{"formula": "In2Ga2AsSb3", "sg": "P3m1", "case": "(11-20) surface, 11.0 Å film", "xc": "DFT-PBEsol", "surface energy [J/m²]": 0.33}
{"formula": "In2AlTe4(101) surface", "sg": "I-42m", "case": "11.3 Å film", "xc": "DFT-HSE06", "remark": "doubtful: it includes the strain energy of another functional's geometry", "surface energy [J/m²]": 0.23}
{"formula": "LaPb(001) surface", "sg": "I41/amd", "case": "16.6 Å film", "xc": "PET-OMat-S (machine-learned potential)", "surface energy [J/m²]": 0.47}
{"formula": "TiRhP(10-10) surface", "sg": "P-62m", "case": "21.5 Å film", "xc": "vdW-DF-cx", "remark": "doubtful: it includes the strain energy of another functional's geometry", "surface energy [J/m²]": 2.76}
{"formula": "AgAuSn", "sg": "F-43m", "case": "(110) surface, 9.0 Å film", "xc": "DFT-PBEsol", "surface energy [J/m²]": 0.76}
{"formula": "TiAgAl2(100) surface", "sg": "I-4m2", "case": "7.8 Å film", "xc": "PBEsol+SOC", "surface energy [J/m²]": 1.77}
{"formula": "DyCuOSe", "sg": "P4/nmm", "case": "(101) surface, 3.5 Å film", "xc": "DFT-PBEsol", "remark": "not the ground state", "surface energy [J/m²]": 0.62}
{"formula": "SrCaTi2O6(100) surface", "sg": "I-42m", "case": "8.1 Å film", "xc": "BEEF-vdW", "remark": "doubtful: it includes the strain energy of another functional's geometry", "surface energy [J/m²]": 0.97}
{"formula": "Sr3In4Ge2(110) surface", "sg": "C2/m", "case": "17.2 Å film", "xc": "SG4", "remark": "doubtful: it includes the strain energy of another functional's geometry", "surface energy [J/m²]": 0.72}
{"formula": "KNa2CrO4(100) surface", "sg": "I-42m", "case": "14.4 Å film", "xc": "r²SCAN+rVV10", "remark": "doubtful: it includes the strain energy of another functional's geometry", "surface energy [J/m²]": 0.60}
{"formula": "CeAl2Ge2(11-20) surface", "sg": "P-3m1", "case": "6.4 Å film", "xc": "DFT-PBEsol", "surface energy [J/m²]": 1.06}
{"formula": "Ti2WCu4Al(010) surface", "sg": "P21/m", "case": "5.0 Å film", "xc": "DFT-PBEsol", "surface energy [J/m²]": 2.16}
{"formula": "Hf4GeSi(101) surface", "sg": "P4/mcc", "case": "8.1 Å film", "xc": "DFT-PBEsol", "surface energy [J/m²]": 2.30}
{"formula": "W5Cr(110) surface", "sg": "C2/m", "case": "8.9 Å film", "xc": "MACE-MPA-0 (machine-learned potential)", "surface energy [J/m²]": 3.64}
{"formula": "Sc3Ir2Ga4(001) surface", "sg": "C2/m", "case": "13.9 Å film", "xc": "DFT-PBEsol", "surface energy [J/m²]": 1.52}
{"formula": "Au4Si(110) surface", "sg": "I-42m", "case": "4.0 Å film", "xc": "DFT-HSE06", "remark": "doubtful: it includes the strain energy of another functional's geometry", "surface energy [J/m²]": 0.83}